At the PBE0-D3(BJ) level, gaseous HfCp2(NH2)2 shows a dipole moment of 0.31 D, an energy of the highest-lying occupied molecular orbital of -5.69 eV, a calculated HOMO-LUMO separation of 5.46 eV, a zero-point vibrational energy (ZPVE) of 576.5 kJ/mol, a standard molar entropy S°_m(298 K) of 480 J/(mol K) and a harmonic wavenumber of the strongest infrared band of 816 cm-1.
According to PBE0-D3(BJ), gaseous In(SH)3 has a dipole moment of 0.01 D, an energy of the highest-lying occupied molecular orbital of -7.64 eV, a calculated HOMO-LUMO separation of 5.81 eV, a zero-point vibrational energy (ZPVE) of 72.1 kJ/mol, a standard molar entropy S°_m(298 K) of 375 J/(mol K) and a harmonic wavenumber of the strongest infrared band of 369 cm-1.
At the PBE0-D3(BJ) level, gaseous SiCl2(AsH3) shows a dipole moment of 4.02 D, an energy of the highest-lying occupied molecular orbital of -6.75 eV, a calculated HOMO-LUMO separation of 5.18 eV, a zero-point vibrational energy (ZPVE) of 70.5 kJ/mol, a standard molar entropy S°_m(298 K) of 376 J/(mol K) and a harmonic wavenumber of the strongest infrared band of 878 cm-1.
At the ωB97M-V without VV10//ωB97X-D3(BJ) level, gaseous GaCl2 (name: gallium dichloride) shows a dipole moment of 1.88 D.
According to PBE0-D3(BJ), gaseous GeMe3(NMe2) has a dipole moment of 0.67 D, an energy of the highest-lying occupied molecular orbital of -5.88 eV, a calculated HOMO-LUMO separation of 5.60 eV, a zero-point vibrational energy (ZPVE) of 503.4 kJ/mol, a standard molar entropy S°_m(298 K) of 446 J/(mol K) and a harmonic wavenumber of the strongest infrared band of 2937 cm-1.
According to PBE0-D3(BJ), gaseous [VCl4]2 (remark: a ground state's spin is unsure) has a dipole moment of 0.03 D, an energy of the highest-lying occupied molecular orbital of -8.09 eV, a calculated HOMO-LUMO separation of 3.27 eV, a zero-point vibrational energy (ZPVE) of 30.8 kJ/mol, a standard molar entropy S°_m(298 K) of 579 J/(mol K) and a harmonic wavenumber of the strongest infrared band of 491 cm-1.
At the ωB97X-D3(BJ) level, gaseous IrH(EtCp)Cl shows a dipole moment of 5.86 D.
According to ωB97M-V without VV10//ωB97X-D3(BJ), gaseous AuF (name: gold monofluoride) has a dipole moment of 4.67 D.